Computed values

[DFT (r2SCAN)] CaAu2In4 in Cmmm: formation enthalpy = -0.4 eV atom⁻¹
[DFT (r2SCAN)] Li3GaH6 in P21/c: formation enthalpy = -0.2 eV atom⁻¹
[r2SCAN+U] CaPu2F7 in R-3m: formation enthalpy = -4.0 eV atom⁻¹
[DFT (r2SCAN)] SrLaAg3 in Cmcm: formation enthalpy = -0.3 eV atom⁻¹
[DFT (r2SCAN)] Nb2Co2GaSb in I-42d: formation enthalpy = -0.4 eV atom⁻¹
[r2SCAN+U] MnV2(PO4)3 in C2/c: formation enthalpy = -2.5 eV atom⁻¹
[DFT (r2SCAN)] SrAu2GaSn in P4/nmm: formation enthalpy = -0.6 eV atom⁻¹
[r2SCAN+U] BiMg30VO32 in P4/mmm: formation enthalpy = -2.9 eV atom⁻¹
[DFT (r2SCAN)] half-Heusler ScPdSb: formation enthalpy = -1.1 eV atom⁻¹
[r2SCAN+rVV10] Ba5Al2Se8 in Cmce: formation enthalpy = -2.0 eV atom⁻¹
[DFT (r2SCAN)] Ir3Sn4 in R-3m: formation enthalpy = -0.2 eV atom⁻¹
[DFT (r2SCAN)] YIn(PO4)2 in I-4m2: formation enthalpy = -2.7 eV atom⁻¹
[DFT (r2SCAN)] LaMgIn6 in P4/mmm: formation enthalpy = -0.3 eV atom⁻¹
[DFT (r2SCAN)] La2IrPtZn in P4/nmm: formation enthalpy = -0.8 eV atom⁻¹
[r2SCAN+rVV10] MnSbS3 in Pnma: formation enthalpy = -0.6 eV atom⁻¹
[DFT (r2SCAN)] Eu4LuSn3S12 in Pmc21: formation enthalpy = -1.6 eV atom⁻¹